Simulation summary

Q: What does WC give for ordered Ba0.5Ca0.5TiO3 in P4/mmm, No. 123?
A: The computed electronic band gap is 1.77 eV.

Task: estimate the r2SCAN result for PbHfBa2O6 in P4/mmm, No. 123.
Answer: computed electronic band gap 0.83 eV

Task: estimate the AM05 result for VCuSSe in Pmm2, No. 25 (under biaxial strain of +0.5% in the (001) plane).
Answer: computed electronic band gap 0.00 eV

Task: estimate the PBEsol result for R8 Ge (under biaxial strain of -1.5% in the (11-20) plane).
Answer: computed electronic band gap 0.00 eV

Task: estimate the GW (G₀W₀@PBE) result for ordered Sn0.5Ge0.5O2 in Cmmm, No. 65 (under biaxial strain of +1% in the (001) plane).
Answer: computed electronic band gap 2.50 eV

Q: What does PW91 give for NbTiPb2O6 in P4/mmm, No. 123 ([110] axis strained by -4.5%, remaining dimensions unchanged)?
A: The computed electronic band gap is 0.00 eV.

Task: estimate the LDA result for ordered Si0.5Ge0.5 in Pmm2, No. 25.
Answer: computed electronic band gap 0.35 eV
Measurements on Si0.5Ge0.5 (alloy, amorphous) find an optical gap of 1.43 eV (film, hydrogenated a-Si,Ge:H, about 50 at.% Ge, magnetron sputtered, Tauc plot).

Task: estimate the PBEsol result for a two-dimensional (2D) nanosheet of MgP2SnS6.
Answer: computed electronic band gap 1.85 eV

Q: What does WC give for Zr2BiNaO6 in Amm2, No. 38?
A: The computed electronic band gap is 3.19 eV.

Q: What does PBE0@PBE give for ordered RbCaCl2.5Br0.5 in Cmmm, No. 65?
A: The computed electronic band gap is 6.74 eV.

Q: What does r2SCAN give for NiAl2 in I4/mmm (+1% biaxial strain in the (001) plane, other dimensions held)?
A: The computed electronic band gap is 0.00 eV.

Task: estimate the HSE06 result for Ti2ZrBa3O9 in P4/mmm, No. 123 (shear strain of +1.5% between the [110] and [001] directions).
Answer: computed electronic band gap 3.19 eV

Task: estimate the HSE03 result for ordered Ba0.5Sr0.5TiO3 in Fm-3m, No. 225.
Answer: computed electronic band gap 2.90 eV
Measurements on Ba0.5Sr0.5TiO3 (alloy, Pm-3m) find an optical gap of 3.96 eV (film).

Task: estimate the PBEsol result for Al2InN3 in Cmc21, No. 36 (under biaxial strain of -2% in the (001) plane).
Answer: computed electronic band gap 2.38 eV

Q: What does PBE0@PBE give for PbSi2C3 in Imm2 (+0.8% uniaxial strain along [010])?
A: The computed electronic band gap is 2.09 eV.

Task: estimate the rSCAN result for Al in I-43d, No. 220.
Answer: computed electronic band gap 0.00 eV
In the lab, Al (phase not stated) shows a band gap of 0 eV (a metal, no gap).